First-principles data

titanite-type CaGe2O5 (C2/c) was studied in hybrid DFT (HSE06), where its calculated bandgap energy equals 4.63 eV. KCaBiI6 (P312) was studied in hybrid DFT (HSE06), where its calculated bandgap energy equals 3.65 eV. Within hybrid DFT (HSE06), Ag₈SF₆ (R3̄) (+0.5% isotropic strain within the (101̄0) plane) is found to have a calculated bandgap energy of 1.12 eV. Ba₂AgAs (Fm3̄m) (lattice fixed to that of Sr₂AgAs) was studied in hybrid DFT (HSE06), where its calculated bandgap energy equals 0.44 eV. Within DD-r²SCANH, BaCa2F6 (Immm) is found to have a calculated bandgap energy of 12.01 eV. Within hybrid DFT (HSE06), Mg₄Cd₃O₇ (I4/mmm) (lattice fixed to that of Mg₄Zn₃O₇) is found to have a calculated bandgap energy of 1.86 eV. Y2AlN3 (Immm) (+2.4% biaxial strain in the (010) plane, other dimensions held) was studied in DFT (LDA), where its calculated bandgap energy equals 0.48 eV. CsK₃Au₂Sb₂ (Pm) was studied in hybrid DFT (HSE06), where its calculated bandgap energy equals 1.38 eV.